First-principles data

| compound | symmetry | system | theory | remark | result |
|---|---|---|---|---|---|
| cubic Y2O3 | Ia-3 | vacancy of Y next to interstitial H, charge -1, spin 1/2, on the Y site with 6 O at a mean 2.28 Å, about C1 symmetry, nucleus: O with 3 Y at 2.19 to 2.21 Å and 1 H at 2.34 Å, 3.16 Å from the atom with the most spin | r2SCAN on HSE06 geometries | this charge is never the stable one; in a test radical the isotropic part was over 25% off the all-electron value | isotropic ¹⁷O hyperfine constant A_iso -7.62 MHz; ¹⁷O anisotropic hfi parameter (A∥ − a)/2 -7.47 MHz |
| gas-phase reaction CoCl₂(AsH₃)⁻ (weakly bound complex) → CoCl(AsH₃) + Cl⁻ | - | - | ωB97M-V//ωB97X-D3(BJ) | not checked against measurements | dissociation energy at 0 K 2.12 eV |
| bcc W bicrystal with B at its Σ3 (110) twist boundary | - | solute coverage of one atom per 0.85 nm² | r2SCAN meta-GGA | only its sign was checked against measurements | Rice-Wang ΔW_sep per solute, most favorable free-surface site on either side of the fracture (< 0 embrittling) -0.90 eV; change in the Griffith work of interfacial separation due to the solute (most stable site on either fracture surface) -0.17 J/m² |
| zincblende ZnS | F4̄3m, No. 216 | Sb_Zn center | HSE06 hybrid DFT | a charge may not be stable; a further charge may be stable | highest thermodynamically stable charge state 3 e |
| GeAsSe | Pnna, No. 52 | Oᵢ center | HSE06 hybrid DFT | a lower state may be missing; the guest may have taken a host atom's site; this method missed its lab check | highest thermodynamically stable charge state 2 e |
| the reaction H2* → 2 H* on Si-terminated Mo3Si(110) precovered with 17.7 H per nm² | - | 1.35 nm² cell | rev-vdW-DF2 | the layer rearranges into a higher form than its reference, and a lower one may exist; the search may have missed a lower arrangement of the layer | r‡(H–H), breaking bond 1.70 Å; ν‡ (magnitude of the imaginary frequency, fixed slab) 365 1/cm; Bader charge on the adsorbate in the transition state (net) -0.56 e; zero-point energy correction to the forward activation energy -0.09 eV |
| Sn diffusion along the Σ11 (113)[11̄0] symmetric tilt grain boundary in fcc Ir | - | - | RPBE | the same calculation in r2SCAN missed its lab check | diffusion activation energy along [11̄0], including any defect formation 2.37 eV; diffusion activation energy along [332̄], including any defect formation 3.27 eV; activation energy in the easiest direction minus the bulk value -1.25 eV; activation enthalpy of s·δ·D_gb relative to volume diffusion, lowest-energy direction -1.68 eV |
| monoclinic ZrO₂ | P2₁/c, No. 14 | Ni_Zr center, charge 0, spin 1, about C1 symmetry, nucleus: O with 1 Ni at 1.87 Å and 2 Zr at 2.06 to 2.14 Å, 1.87 Å from the atom with the most spin | HSE06 hybrid DFT | a lower, rearranged state exists | principal component of A(¹⁷O) with the smallest absolute value 2.58 MHz; ¹⁷O principal hyperfine coupling constant (middle by magnitude) -5.44 MHz; ¹⁷O principal hyperfine coupling constant (largest in magnitude) -7.67 MHz; core contribution to the ¹⁷O Fermi contact term -2.19 MHz |